Computed values

We ran r2SCAN on tetragonal CaPd2Al2 in I4/mmm and found that its mean Bader charge (Ca) is 1.43 e, its mean Bader charge (Pd) is -2.35 e and its mean Bader charge (Al) is 1.64 e.

We ran r2SCAN+rVV10 on orthorhombic La4AsP2N in Cmcm and found that its mean Bader charge (La) is 1.73 e, its mean Bader charge (As) is -1.78 e, its mean Bader charge (P) is -1.74 e and its mean Bader charge (N) is -1.67 e.

When monoclinic Mn2PdO6 in C2/m is calculated with r2SCAN+U+rVV10, the mean Bader charge (Mn) is 1.99 e, the mean Bader charge (Pd) is 1.50 e and the mean Bader charge (O) is -0.91 e.

We ran r2SCAN on rhombohedral ScHf3Zr4N8 in R-3m and found that its mean Bader charge (Sc) is 1.77 e, its mean Bader charge (Hf) is 2.14 e, its mean Bader charge (Zr) is 1.92 e and its mean Bader charge (N) is -1.99 e.

When orthorhombic In6GaSn5 in Immm is calculated with r2SCAN, the mean Bader charge (In) is 0.16 e, the mean Bader charge (Ga) is -0.20 e and the mean Bader charge (Sn) is -0.15 e.

We ran r2SCAN on La2Y2Si2O in I4/mmm and found that its mean Bader charge (La) is 1.31 e, its mean Bader charge (Y) is 1.64 e, its mean Bader charge (Si) is -2.20 e and its mean Bader charge (O) is -1.51 e.

When orthorhombic Pd3Au2Ga8 in Cmmm is calculated with r2SCAN, the mean Bader charge (Pd) is -0.68 e, the mean Bader charge (Au) is -1.04 e and the mean Bader charge (Ga) is 0.52 e.

We ran r2SCAN+rVV10 on rhombohedral Rb3MgPa3S8 in R-3m and found that its mean Bader charge (Rb) is 0.81 e, its mean Bader charge (Mg) is 1.71 e, its mean Bader charge (Pa) is 2.15 e and its mean Bader charge (S) is -1.33 e.

When orthorhombic La5Pt2Si2 in Cmce is calculated with r2SCAN, the mean Bader charge (La) is 1.37 e, the mean Bader charge (Pt) is -1.85 e and the mean Bader charge (Si) is -1.56 e.

When orthorhombic Rb2TaI2Br4 in Fmmm is calculated with r2SCAN+rVV10, the mean Bader charge (Rb) is 0.86 e, the mean Bader charge (Ta) is 1.96 e, the mean Bader charge (I) is -0.58 e and the mean Bader charge (Br) is -0.63 e.

When trigonal Cs2CaRuH6 in P-3m1 is calculated with r2SCAN, the mean Bader charge (Cs) is 0.79 e, the mean Bader charge (Ca) is 1.47 e, the mean Bader charge (Ru) is 0.17 e and the mean Bader charge (H) is -0.53 e.

We ran r2SCAN on tetragonal Ta4VSi3 in I4/mcm and found that its mean Bader charge (Ta) is 0.78 e, its mean Bader charge (V) is 0.77 e and its mean Bader charge (Si) is -1.29 e.